Within HSE06 hybrid DFT, a gallium monovacancy (V_Ga) in Al1 Cu2 Ga1 S2 Se2 (space group C2) is found to have a transition level above valence band (0/-1) of 0.11 eV and a transition level below conduction band (0/-1) of 2.06 eV.

Scandium-site nickel (Ni_Sc) in orthorhombic Sr2ScGaO5 was studied in HSE06 hybrid DFT, where its transition level above valence band (+1/0) equals 0.13 eV, its transition level below conduction band (+1/0) equals 4.38 eV, its transition level above valence band (0/-1) equals 1.50 eV and its transition level below conduction band (0/-1) equals 3.00 eV.

An interstitial hydrogen atom (H_i) in As1 P1 Si1 Zn1 (space group Cc) was studied in HSE06 hybrid DFT, where its transition level above valence band (+1/-1) equals 1.07 eV and its transition level below conduction band (+1/-1) equals 0.74 eV.

Within HSE06 hybrid DFT, Mg on La's site in La2Zr2O7 (space group Fd-3m) is found to have a transition level above valence band (+2/+1) of 0.61 eV, a transition level below conduction band (+2/+1) of 5.00 eV, a transition level above valence band (+1/-1) of 0.85 eV and a transition level below conduction band (+1/-1) of 4.75 eV.